Computed values

formula & symmetry & functional & formation energy [eV/atom] & expt. \\
\hline
CuLuO$_2$ & P4$_2$/mmc & r²SCAN & -2.3 & - \\
C$_2$SiV$_3$ & P6$_3$/mmc & r²SCAN & -0.6 & - \\
ZrTiTa4O8N4 & P-1 & r2SCANh & -2.6 & - \\
Cu$_2$NaO$_4$ & I4$_1$/a & r2SCAN+U & -0.7 & - \\
Al$_2$O$_4$V & Imma & r2SCAN+U & -3.0 & - \\
Cs3Cu5O4 & C2/m & r2SCAN+U & -0.9 & - \\
AsGaGeLaO$_2$YZn & R3m & r²SCAN & -1.9 & - \\
Al$_2$O$_5$Ti & C2/c & r²SCAN & -3.3 & Al2O5Ti (rhomb, Cmcm): formation enthalpy -2607.1 kJ/mol (298 K) \\